Q: What does AM05 give for a (100) film of Ca2Cu2Ga (about 8 Å thick)?
A: The WF is 2.62 eV.

Q: What does HSE06 give for the (100) tetragonal SnGaIr2Ba surface (#129) (8.9 Å slab)?
A: The WF is 3.41 eV.

Task: estimate the rVV10 result for a sheet of monoclinic SnTaHfSe6 (#8) (1 ML) (remark: doubtful).
Answer: WF 5.48 eV

Task: estimate the WC result for the (10-10) hexagonal Al3PdMg3Ge2 surface (#189) (5.8 Å slab).
Answer: WF 4.17 eV